Simulation summary

Bi2Te3 (#166), 2D form, 2 layers by revPBE+D3(BJ) → electron effective mass m* 0.09 mₑ
YIn3Ga3AlN8 (Pm) by GGA-PBE → electron effective mass m* 0.12 mₑ